DFT results

With GW (G0W0 from r²SCAN), we obtain for triclinic LaNiO2(O2) (space group P-1) a theoretical min. direct gap of 2.02 eV, a theoretical SOC-corrected band gap of 1.85 eV, a spectral weight of the quasiparticle peak at the VBM of 0.68 and a quasiparticle renormalization factor Z at the CBM of 0.63.

With HSE06, we obtain for orthorhombic ZnInF3 (space group Cmcm) a theoretical min. direct gap of 0.61 eV and a theoretical SOC-corrected band gap of 0.58 eV.

With HSE06, we obtain for orthorhombic NiTeS (space group Pmn2_1) a theoretical min. direct gap of 0.75 eV and a theoretical SOC-corrected band gap of 0.72 eV.

With HSE06, we obtain for rhombohedral Rb3Y3PuS8 (space group R-3m) a theoretical min. direct gap of 2.15 eV.

Calculations on Cs2BaU2Se7 (space group I4/mmm) with HSE06 yield a theoretical min. direct gap of 1.47 eV.

Calculations on monoclinic K2TeSe4 (space group C2/m) with HSE06 yield a theoretical min. direct gap of 1.64 eV, a theoretical SOC-corrected band gap of 1.44 eV and a theoretical SOC-corrected minimum direct gap of 1.62 eV.

Calculations on orthorhombic Rb2CoCl4 (space group Pnma) with r²SCAN+U+rVV10 yield a theoretical min. direct gap of 3.59 eV.

With HSE06, we obtain for tetragonal La2Ag2O2TeSe (space group P4mm) a theoretical min. direct gap of 2.05 eV, a theoretical SOC-corrected band gap of 1.83 eV and a theoretical SOC-corrected minimum direct gap of 1.83 eV.

With r2SCAN, we obtain for monoclinic Cs2Np2(PO4)F7 (space group P2_1/c) a theoretical min. direct gap of 1.15 eV and a theoretical SOC-corrected band gap of 1.04 eV.

Calculations on monoclinic LiCr3O8 (space group C2/m) with HSE06 yield a theoretical min. direct gap of 3.22 eV.

With HSE06, we obtain for monoclinic KBiTe2O8 (space group C2/c) a theoretical min. direct gap of 3.61 eV, a theoretical SOC-corrected band gap of 3.12 eV and a theoretical SOC-corrected minimum direct gap of 3.47 eV.

With r²SCAN+rVV10, we obtain for monoclinic RbNaThSe3 (space group P2_1/m) a theoretical min. direct gap of 2.30 eV and a theoretical SOC-corrected band gap of 2.23 eV.

With HSE06, we obtain for CeCd2MnO6 (space group P21/c) a theoretical min. direct gap of 3.32 eV.

With HSE06, we obtain for K2Pb(SO4)2 (space group R-3m) a theoretical min. direct gap of 6.27 eV, a theoretical SOC-corrected band gap of 5.36 eV and a theoretical SOC-corrected minimum direct gap of 5.61 eV.

Calculations on rhombohedral CsNa2Cu3P2 (space group R-3m) with HSE06 yield a theoretical min. direct gap of 1.13 eV and a theoretical SOC-corrected band gap of 1.12 eV.

Calculations on monoclinic Sr2PtSbO6 (space group C2/m) with HSE06 yield a theoretical min. direct gap of 1.93 eV.